1. ThNF [No. 166], +0.75% (0001) biaxial strain: SevenNet-0 (machine-learned potential) lowest zone-center optical phonon frequency (negative if imaginary) 80.78 cm-1
2. HfTeH2 [No. 160]: mBEEF ΔHf -0.49 eV atom⁻¹
3. LaLuO3 [Pnma], -1% uniaxial strain along [100]: PBEsol (remark: without LO-TO splitting) highest optical phonon frequency at Γ 631 cm-1
4. Y3GaN [No. 221]: vdW-DF3-opt2 mean density of states in a window of roughly ±0.4 eV centred on EF 0.377 states/eV per atom
5. SrBe2PAs [No. 107]: rSCAN (remark: doubtful: it includes the strain energy of another functional's geometry) ΔHf -0.79 eV atom⁻¹
6. AgY2AsTe2 [I-4m2]: HSE06 (remark: without LO-TO splitting) highest optical phonon frequency at Γ 198 cm-1
7. Na3BiS4 [No. 217]: PBEsol ΔHf -0.64 eV atom⁻¹
8. Al2B3N4As [No. 44]: r2SCAN mean atomic volume 9.1 Å³ per atom